First-principles data

We ran HSE06 hybrid DFT on a C interstitial in α-aluminium oxide (R-3c, #167) (charge +3, spin 1/2, about C1 symmetry, nucleus: Al with 6 O at 1.75 to 2.17 Å, 2.43 Å from the atom with the most spin) (remark: a lower, rearranged state exists; the isotropic part lacks core polarization) and found that its principal ²⁷Al hyperfine coupling of smallest magnitude is 14.5 MHz, its ²⁷Al principal hyperfine constant Aii (middle in magnitude) is 15.2 MHz and its principal ²⁷Al hyperfine coupling of largest magnitude is 19.1 MHz.
When a free-standing (101) film of 8 cation layers cut from polar orthorhombic (Pca21) Hf0.5Zr0.5O2 (polar axis c, Hf and Zr in alternate planes, at +3% biaxial strain, with 1 × (OH⁻ added on the positive face and H⁺ added on the negative face) per 39 Å² cell) is calculated with r2SCAN+rVV10 (remark: not checked against measurements), the average bond length d_avg of O coordinated to 2 metal atoms at the surface with positive polarization charge is 1.98 Å, the mean net Bader charge of O coordinated to 2 metal atoms at the positive polar face is -1.23 e, the average bond length d_avg of O coordinated to 3 metal atoms at the surface with positive polarization charge is 2.13 Å, the mean net Bader charge of O coordinated to 3 metal atoms at the positive polar face is -1.31 e, the mean metal–OH distance for OH bonded to 1 metal atom at the positive polar face is 1.94 Å and the mean Bader charge on OH bonded to 1 cation at the positive polar face is -0.63 e.
We ran r2SCAN + transition-state theory with a kT/h prefactor on vacant O site near the boundary between non-crystalline HfO2 and non-crystalline InGaZn4O7 (2.9 Å into the amorphous InGaZn4O7 from interface 2, total charge +1, reaction: H in the O vacancy → the vacancy + H on a nearby anion) (remark: one path at one site in one model; an end point may not be fully relaxed; may include a change elsewhere in the stack; more than one step, with one saddle converged; not checked against measurements) and found that its lg(kf/s⁻¹), ZPE-corrected, at 125 °C is 2.0, its lg(kf/s⁻¹), ZPE-corrected, at 400 °C is 6.7, its log10 k_−1 (k_−1 in s⁻¹, reverse step, ZPE-corrected) at 125 °C is 6.9 and its log10 k_−1 (k_−1 in s⁻¹, reverse step, ZPE-corrected) at 400 °C is 9.6.
We ran r2SCAN meta-GGA on a Hf atom (bonded to 6 O at 1.96 to 2.20 Å and 1 N at 2.57 Å; 2.1 Å from the defect's centre; 2.5 Å into the amorphous HfO2 from the electrode's outer plane) at an O vacancy (2.1 Å into the amorphous HfO2 from the electrode's outer plane) in a stack of TiN(001)–amorphous HfO2–TiN(001) junction with O added at an areal density of 5.2 nm⁻² (remark: one small model of the interface; the stack has a lower, rebuilt form; includes a wider rearrangement of the stack; atoms move off their sites) and found that its Bader charge on Hf in the ground state is 2.68 e and its electron accumulation on the atom upon its core ionization, counted over bands within approx. 1 eV of the Fermi level is 0.17.
When wurtzite GaN alloyed with B at 20.8% of the cation sites (unstressed single-domain crystal, disorder represented by a single Ga38B10N48 quasirandom cell) is calculated with HSE06 hybrid DFT (remark: not checked against measurements), the 31 component of the piezoelectric stress tensor e is -0.47 C/m2, the 15 component of the piezoelectric stress tensor e is -0.24 C/m2 and the e31,f piezoelectric coefficient of a substrate-clamped film is -0.52 C/m2.
We ran r2SCAN meta-GGA on Cl bound to the Rh vacancy in RhAl (rhodium aluminide) (Pm-3m, #221) (chlorine with 8 Al and 5 Rh in its coordination shell) and found that its q_Bader(Cl) is -1.13 e and its Bader atomic volume of chlorine is 17.3 Å^3.
We ran r2SCAN meta-GGA on an O atom (bonded to 2 In and 1 Ga; 1.52 Å from the defect) at interstitial H (charge +1; as a hydroxyl; nearest metals Ga at 2.3 Å, Ga at 2.3 Å, Zn at 2.7 Å, In at 2.8 Å and Zn at 3.0 Å) in amorphous indium gallium zinc oxide with an atomic ratio of In:Ga:Zn = 2:1:2 (remark: such values missed their lab check; a learned potential made the glass) and found that its electric quadrupole coupling constant C_Q of the O-17 nucleus is 3.81 MHz and its ηQ is 0.51.
We ran LAK on r2SCAN geometries on an In atom (neighbours O at 2.11, 2.16, 2.16, 2.22, 2.26 and 2.28 Å; nearest metal Zn at 2.97 Å; 5.42 Å from the defect) at an O vacancy (charge +1; the missing O was bonded to 1 In and 2 Zn; nearest metals Zn at 1.7 Å, Zn at 2.0 Å, In at 2.4 Å, In at 3.4 Å and Zn at 3.6 Å) in amorphous In-Zn-O with In:Zn = 1:1 (remark: not checked against measurements; a learned potential made the glass; the structure isn't a minimum in HSE06; it may ionize in a larger cell; the isotropic part lacks core polarization; this form is never the stable one in HSE06) and found that its A_iso(¹¹⁵In) is 42.9 MHz, its smallest-magnitude eigenvalue of the In-115 hyperfine matrix is 41.1 MHz, its middle eigenvalue of the In-115 hyperfine matrix (ordered by magnitude) is 41.3 MHz and its ¹¹⁵In A-tensor principal value (largest by absolute value) is 46.2 MHz.
We ran r2SCAN+rVV10 on MoO2Cl2 on fluorinated TiO2(101) (anatase) carrying 5.2 terminal F and 5.2 bridging F per square nanometre (coverage 0.86 per nm², reacted: MoO2FCl2 (with F from the surface, on F and Ti)) (remark: not checked against measurements; other products may be lower) and found that its reactive adsorption energy relative to the gas-phase molecule (negative = exothermic) is -0.57 eV.
We ran HSE06 on r2SCAN geometries on a Ga atom (bonded to 5 O at 1.87 to 1.98 Å) in amorphous indium gallium zinc oxide with an atomic ratio of In:Ga:Zn = 2:2:1 (non-defective cell, melt-quench realization 8) (remark: such values missed their lab check; a learned potential made the glass) and found that its C_Q(⁷¹Ga) is 6.1 MHz.
When F_i defect in amorphous In-Zn oxide, cation ratio In:Zn = 1:3 (site occupied as fluoride at defect charge -1, F lying 2.04 and 2.11 Å from two Zn cations and 2.56 Å from one In, electron chemical potential at the CBM, ½F2 reference state) is calculated with HSE06 (relaxed in HSE06) (remark: a learned potential made the glass; not checked against measurements; one site in one model), the ΔEf (charge -1) is -3.13 eV.
When a Si atom (bonded to 4 O at 1.61 to 1.65 Å; 3.6 Å into the amorphous SiO2 from the electrode's outer plane) in a stack of TiN(001)–amorphous SiO2–TiN(001) junction with O added at an areal density of 1.7 nm⁻² is calculated with r2SCAN ΔSCF (remark: atoms' shifts narrowly missed their lab check; one small model of the interface; the oxide's binding energies are probably too high), the binding energy of the silicon 2p core level from the Fermi energy, calibrated using one experimental line is 103.24 eV.